Simulation summary

Crystal  Symmetry  Functional  Result  expt.
corundum-type In2O3  R-3c  DFT-PBE  calculated smallest direct gap 1.205 eV  In2O3 (Ia-3): band gap 2.6 eV
cobalt cadmium oxide (Co$_{5}$CdO$_{8}$)  F$\bar{4}$3m  PBE+U  magnetic moment 0.21 μB/atom  -